Compound & System & Theory & Remark & Result \\
\hline
α-cristobalite SiO$_2$(101) surface with 4.9 single silanol groups per nm² & F atom (in CF2; bonded to C; one of 2 alike) of reacted CF2 (turned into CHF2O (with OH from the slab, on Si)), coverage 0.61 per nm² & r²SCAN ΔSCF on r²SCAN+rVV10 geometries & its lab check passed, but had no case like this; other products may be lower & core-level F 1s binding energy (from the vacuum level of the adsorbate-free surface, calibrated to one measured line) 692.45 eV \\
monoclinic HfO$_2$ ($\bar{1}$11) surface after fluorination (18.3 × 10¹⁴ F atoms/cm²) & surface F atom (bonded to Hf; 0.5 Å below the adsorbate-free surface's top heavy atom; one of 2 alike) beside intact adsorbed pyridine, coverage 0.76 per nm² & PBEsol ΔSCF on r²SCAN+rVV10 geometries & its lab check passed, but had no case like this; the surface is metastable, as it has a lower form; a bond of the surface opens & core-level F 1s binding energy (from the vacuum level of the adsorbate-free surface, calibrated to one measured line) 691.06 eV \\
bare RuAl (110) substrate & F atom (bonded to Ti, and to Ru of the surface) of intact adsorbed TiF4, coverage 1.00 per nm² & r²SCAN ΔSCF on r²SCAN+rVV10 geometries & its lab check passed, but had no case like this & core-level F 1s binding energy (from the Fermi level, calibrated to one measured line) 683.96 eV \\
bare Si(100), with buckled dimers (p(2×2)) & F atom (bonded to Si; one of 2 alike) of intact adsorbed SiF2, coverage 0.85 per nm² & PBEsol ΔSCF on r²SCAN+rVV10 geometries & its lab check passed, but had no case like this & core-level F 1s binding energy (from the vacuum level of the adsorbate-free surface, calibrated to one measured line) 690.91 eV \\
TiN(111) with a mixed O/OH termination (O:OH = 2:1) filling all sites of the next N layer & F atom (bonded to Mo; F-Mo 1.85 Å; one of 2 alike) of intact adsorbed MoF6, coverage 1.08 per nm² & r²SCAN ΔSCF on r²SCAN+rVV10 geometries & its lab check passed, but had no case like this; an idealized termination; may be in another magnetic state; a bond of the surface opens; a charge-transfer final state, so the main line may lie higher & core-level F 1s binding energy (from the Fermi level, calibrated to one measured line) 683.29 eV \\
SiO$_2$ on the {0001} faces of 4H-SiC (structural model 2) & added F atom (bonded to 1 Si at 1.59 Å; 0.7 Å into the amorphous SiO2 from the interface at the Si face (0001) of 4H-SiC) at a Si dangling bond (backed by three C) with added F (charge 0; 0.1 Å into the 4H-SiC from the interface at the Si face (0001) of 4H-SiC) in a stack & PBEsol ΔSCF on HSE06 geometries & atoms' shifts narrowly missed their lab check; one small model of the interface & core-level F 1s binding energy (from the valence band maximum of 4H-SiC, calibrated to one measured line) 684.71 eV \\
bare NiSi(010), in the setting Pnma, whose b is the shortest axis & F atom (bonded to Si of the surface; one of 3 alike) of reacted ClF3 (split into Cl (on Si) and 3 × F (on Si)), coverage 0.89 per nm² & RPBE ΔSCF on r²SCAN+rVV10 geometries & its lab check passed, but had no case like this; the thin slab distorts; the surface is metastable, as it has a lower form; other products may be lower & core-level F 1s binding energy (from the Fermi level, calibrated to one measured line) 684.79 eV \\
pristine tungsten (110) substrate & F atom (in F5Mo; bonded to Mo) of the adsorbed product of the step MoF6 → MoF5* + F*, coverage 0.88 per nm² & PBEsol ΔSCF on r²SCAN+rVV10 geometries & its lab check passed, but had no case like this; the product may have lower forms & core-level F 1s binding energy (from the Fermi level, calibrated to one measured line) 682.83 eV \\